Simulation summary

Task: estimate the PBEsol+D3(BJ) result for the orthorhombic ordered K0.5Li0.5CuBr2(0 0 1) surface (I222, No. 23) (8.3 Å film).
Answer: electron affinity χ 3.10 eV

Q: What does TASK give for the orthorhombic ordered HgSe0.5Te0.5(1 0 0) surface (Pmn21, No. 31) (13.4 Å film)?
A: The electron affinity χ is 4.37 eV.

Task: estimate the TM result for the rhombohedral Ga5N2As2Sb(11-20) surface (R3m, No. 160) (5.6 Å film).
Answer: electron affinity χ 4.40 eV

Task: estimate the DFT-PBEsol result for the rhombohedral In3Al2N2P3(11-20) surface (R3m, No. 160) (5.7 Å film).
Answer: electron affinity χ 4.55 eV

Q: What does DFT-PBEsol give for a neutral vacant Cu site (Va_Cu) in a sheet of copper chromium sulfide (Cu2CrS4) (28-atom cell)?
A: The electron affinity χ is 5.45 eV.

Task: estimate the rVV10 result for a sheet of Sb3AsSe6 (P21/m) (1 layer).
Answer: electron affinity χ 4.57 eV

Q: What does hybrid DFT (HSE06) give for the (010) surface of Cs2AgNbS4 (Fddd) (7.0 Å film)?
A: The electron affinity χ is 2.10 eV.

Q: What does r²SCAN+rVV10 give for the (11-20) surface of trigonal calcium nitride (Ca3N2) (P-3m1, No. 164) (5.8 Å film)?
A: The electron affinity χ is 2.25 eV.

Q: What does rVV10 give for a sheet of monoclinic InGeS3 (C2/m, No. 12) (1 layer)?
A: The electron affinity χ is 5.06 eV.

Task: estimate the BEEF-vdW result for the (11-20) surface of trigonal barium tantalum oxide (BaTa2O6) (P-31m, No. 162) (10.7 Å film).
Answer: electron affinity χ 3.29 eV

Task: estimate the DFT-PBEsol result for the orthorhombic ordered Cs0.5Rb0.5PbBi(0 1 0) surface (Imm2, No. 44) (7.0 Å film).
Answer: electron affinity χ 3.05 eV

Q: What does DFT (LDA) give for the (0001) surface of rhombohedral calcium hafnium oxide (CaHfO3) (R-3, No. 148) (10.1 Å film)?
A: The electron affinity χ is 0.97 eV.

Task: estimate the HISS result for the (0 0 1) surface of orthorhombic calcium vanadium nitride (Ca3VN3) (Cmcm, No. 63) (12.5 Å film).
Answer: electron affinity χ 2.24 eV

Q: What does DFT-PBEsol give for the (11-20) surface of ZnSnSbBi (R3m) (4.5 Å film)?
A: The electron affinity χ is 4.16 eV.

Q: What does r²SCAN+SOC give for the (1 0 0) surface of tetragonal silver copper indium selenide (Ag2CuInSe4) (I-42m, No. 121) (3.6 Å film)?
A: The electron affinity χ is 5.66 eV.

Task: estimate the DFT (r2SCAN) result for the (1 0 0) surface of tetragonal magnesium zinc selenide (MgZn2Se3) (I-4m2, No. 119) (4.0 Å film).
Answer: electron affinity χ 3.20 eV